Calculations on an Y-for-Hf substitution (Y_Hf) in hafnium oxide in Pca2_1 (charge 0, spin 1/2, about C1 symmetry, nucleus: Hf with 7 O at 2.03 to 2.25 Å, 2.25 Å from the atom with the most spin) with HSE06 (remark: a lower, rearranged state exists; the defect's images may have set the spin's place; the electron may be partly the host's own; the isotropic part lacks core polarization) yield a ¹⁷⁷Hf HFC principal value A_ii (lowest in magnitude) of -8.43 MHz, a ¹⁷⁷Hf A-tensor eigenvalue of intermediate magnitude of -9.12 MHz and a largest-magnitude principal value of the ¹⁷⁷Hf hyperfine tensor of -9.58 MHz. Calculations on an excess Na atom in non-crystalline Ta39Al14N47 (initially placed in the largest voids and relaxed, averaged over sites) with PBEsol on r²SCAN geometries (remark: the same calculation in r2SCAN missed its lab check; a learned potential made the glass; other atoms move most in some hops; single hops understate the barrier to diffusion) yield a lowest single-hop migration barrier of 1.73 eV and an E_sol at the saddle point of the easiest hop, referenced to bulk Na of 2.61 eV.